Computed values

We ran r²SCAN with HSE06 band edges on a native O interstitial (O_i) in α-quartz silica (P3221, trigonal) and found that its number of unpaired electrons (q = +1) is 1, its number of unpaired electrons (q = 0) is 0.00, its number of unpaired electrons (q = -1) is 1 and its number of unpaired electrons (q = -2) is 0.00.

We ran r²SCAN+rVV10 on a dilute La impurity in cubic antiperovskite Ba3SnO (remark: it replaces Ba) and found that its solution enthalpy at the solid solubility limit is 0.39 eV and its volume change of the host lattice is -12.7 Å³ per solute atom.

When the S vacancy (VS) in wurtz-stannite Ag2CdSiS4 (2a site (0, 0.39, 0.87), most favorable growth conditions for the defect) is calculated with r²SCAN with HSE06 band edges, the formation energy at the VBM for charge state +2 is 0.74 eV, the formation energy at the VBM for charge state +1 is 1.81 eV, the formation energy at the VBM for charge state 0 is 1.78 eV, the formation energy at the VBM for charge state -1 is 3.60 eV and the formation energy at the VBM for charge state -2 is 5.72 eV.

We ran DFT-r2SCAN on the (1 0 2) surface plane of V3SiC (Pnma, orthorhombic) (top layer Si, then V) and found that its perpendicular relaxation of the outermost silicon atoms away from the slab's central plane is -0.07 Å.

We ran DFT-HSE06 on the (1 0 1) surface plane of AgZn2InTe4 (I-42m, tetragonal) (top layer a half layer of Ag, then Te, from the bulk band edges) and found that its valence band maximum below the vacuum level is 5.47 eV.

When Sb on Sn's site in AgCuCdSnSe4 (I-4) is calculated with r²SCAN+rVV10 with HSE06 band edges, the 0–0 transition energy for hole capture starting from charge state 0 is 0.45 eV, the relaxation energy E_rel (hole capture, initial charge 0) is 0.13 eV, the avg. phonon energy (h⁺ capture at q = 0) is 18 meV, the lower bound on the electron–phonon coupling strength (Huang–Rhys S) for hole capture at defect charge 0 is 7.4, the classical hole capture barrier (q = 0) is 0.19 eV and the emission maximum assuming radiative hole capture by a center of charge 0 is 0.32 eV.

We ran DFT-r2SCAN on a self-trapped electron in Al4TiO8 (C2/m) and found that its polaron binding energy is 0.65 eV, its energy level below the conduction band minimum is 1.51 eV and its energy cost of the lattice distortion is 0.86 eV.

We ran r²SCAN+U on the (1 1 2) surface plane of Ba3V2O7 (I4/mmm, tetragonal) (top layer BaO, then 2 O, from the bulk band edges) and found that its valence band maximum below the vacuum level is 3.67 eV.

When the (1 0 0) surface plane of β-zinc metaphosphate (top layer O, then O, a half layer of O and P, from the bulk band edges) is calculated with DFT-r2SCAN, the valence band maximum below the vacuum level is 10.65 eV.

We ran DFT-r2SCAN on a dilute Ni impurity in antiperovskite manganese copper nitride (remark: it replaces Cu; with a chemical potential of 0.0 eV for the replaced atom) and found that its solution enthalpy referenced to the pure solute element is -0.20 eV.

We ran PBE0 on a F–N defect pair (F_i–N_O) in baddeleyite-type hafnium oxide (remark: N_O–F_i(0) can rearrange into a lower defect; N_O–F_i can rearrange into a lower defect; F_i can rearrange into a lower defect) and found that its E_b ((N_O-F_i) (q = 0) formed from N_O (q = +1) + F_i (q = -1), positive means attraction) is 1.49 eV.

We ran r²SCAN+rVV10 with HSE06 band edges on In on the Cd site (InCd) in ordered CdTe0.75Se0.25 (R3m, rhombohedral) (3a site (0, 0, 0.74), most favorable growth conditions for the defect) and found that its formation energy at the VBM for charge state +1 is -0.79 eV and its formation energy at the VBM for charge state 0 is 0.39 eV.

We ran r²SCAN with HSE06 band edges on a native O interstitial (O_i) in wolframite indium tantalate and found that its zero-phonon line for electron capture in charge state -1 is 2.71 eV, its lattice reorganization energy λ (e⁻ capture, initial q = -1) is 1.64 eV, its mean phonon energy E_ph for capture of an electron by the -1 charge state is 70 meV, its lower limit on the Huang–Rhys factor for electron capture by a center of charge -1 is 23.5, its classical nonradiative multiphonon (NMP) barrier for electron capture in charge state -1 is 0.17 eV and its peak emission energy E_em for electron capture at charge -1 (if radiative) is 1.06 eV.

We ran DFT-r2SCAN on the (1 0 3) surface plane of ScRh2Si2 (I4/mmm, tetragonal) (top layer Rh, then Si) and found that its specific surface energy is 1.78 J/m².

We ran DFT-HSE06 on the (0 2 1) surface plane of Al7BN8 (Cm, monoclinic) (top layer N, then Al4N3, from the bulk band edges) and found that its E_vac − E_CBM is 0.59 eV.

We ran DFT-r2SCAN on the (1 0 0) surface plane of Mn2Ga5 (P4/mbm, tetragonal) (top layer Ga, then Ga and Ga and, on the other side, top layer Mn, then Ga) and found that its average surface energy is 1.03 J/m² and its mean direction-averaged surface stress (tensile positive) is 1.4 N/m.